Calculated properties

## ordered Sn$_{2}$SiTe$_{0.25}$Se$_{1.25}$S$_{2.5}$ (P1)
HSE06, on the structure from r²SCAN+rVV10, of the electrons alone, at long wavelengths results
birefringence in HSE06: 0.174
refractive index in HSE06: 2.822

## RhPS (R3)
HSE06, on the structure from r²SCAN+rVV10, of the electrons alone, at long wavelengths results
birefringence in HSE06: 0.013
refractive index in HSE06: 3.675

## HfNbONS$_{2}$ (P2$_{1}$)
HSE06, on the structure from r²SCAN+rVV10, of the electrons alone, at long wavelengths results
birefringence in HSE06: 0.199
refractive index in HSE06: 2.955

## KNb(BO$_{3}$)$_{2}$ (R$\bar{3}$)
HSE06, on the structure from r²SCAN, of the electrons alone, at long wavelengths results
birefringence in HSE06: 0.286
refractive index in HSE06: 1.797

## GdBiCr2O6 (Pmn21)
HSE06, on the structure from r²SCAN, of the electrons alone, at long wavelengths results
birefringence in HSE06: 0.010
refractive index in HSE06: 2.370

## OsSiTe (P2$_{1}$/c)
HSE06, on the structure from r²SCAN+rVV10, of the electrons alone, at long wavelengths results
birefringence in HSE06: 0.383
refractive index in HSE06: 3.917

## GdAu$_{3}$O$_{6}$ (C2/c)
HSE06, on the structure from r²SCAN, of the electrons alone, at long wavelengths results
birefringence in HSE06: 0.281
refractive index in HSE06: 2.392

## Bi$_{2}$Ti$_{2}$O$_{7}$ (P2$_{1}$2$_{1}$2$_{1}$)
HSE06, on the structure from r²SCAN+rVV10, of the electrons alone, at long wavelengths results
birefringence in HSE06: 0.043
refractive index in HSE06: 2.444

## In2Se3 (P-3m1)
HSE06, on the structure from r²SCAN+rVV10, of the electrons alone, at long wavelengths results
birefringence in HSE06: 0.431
refractive index in HSE06: 2.893

## RuI2 (P-3m1)
HSE06, on the structure from r²SCAN+rVV10, of the electrons alone, at long wavelengths results
birefringence in HSE06: 0.628
refractive index in HSE06: 2.696

## Pb$_{4}$HfS$_{6}$ (R$\bar{3}$c)
HSE06, on the structure from r²SCAN+rVV10, of the electrons alone, at long wavelengths results
birefringence in HSE06: 0.211
refractive index in HSE06: 3.213

## Ti(SeO3)2 (Pa-3)
HSE06, on the structure from r²SCAN+rVV10, of the electrons alone, at long wavelengths results
birefringence in HSE06: 0.000
refractive index in HSE06: 1.963

## TiSnO4 (Pc)
HSE06, on the structure from r²SCAN, of the electrons alone, at long wavelengths results
birefringence in HSE06: 0.024
refractive index in HSE06: 2.169

## TiO$_{2}$-OI (Pbca)
HSE06, on the structure from r²SCAN, of the electrons alone, at long wavelengths results
birefringence in HSE06: 0.064
refractive index in HSE06: 2.503
experiment: size of the birefringence 0.117 (brookite, single crystal, at 589 nm, natural mineral, gamma minus alpha), refractive index 2.6 (brookite, at 589 nm, single listed value)

## IrSiS (P21/c)
HSE06, on the structure from r²SCAN+rVV10, of the electrons alone, at long wavelengths results
birefringence in HSE06: 0.166
refractive index in HSE06: 3.449

## GaN (Pm$\bar{3}$n)
HSE06, on the structure from r²SCAN, of the electrons alone, at long wavelengths results
birefringence in HSE06: 0.000
refractive index in HSE06: 2.080
experiment: GaN (wurtzite, P63mc): refractive index 2.4 (at 555 nm, 300 K)